Computed values

Q: What does GGA-PBEsol give for the (010) face of NbTiSi₄ (Amm2) (thickness t = 3.5 Å)?
A: The work function is 4.71 eV.

Q: What does GGA-PBEsol give for the (110) face of Ni₂GeSi (Pmm2) (thickness t = 6.8 Å)?
A: The work function is 4.80 eV.

Q: What does DFT-LDA give for the (010) face of CoMnSi (Pnma) (thickness t = 3.5 Å)?
A: The work function is 4.81 eV.

Q: What does rev-vdW-DF2 give for a 2D slab of 1T-titanium diselenide (1-layer)?
A: The work function is 5.48 eV.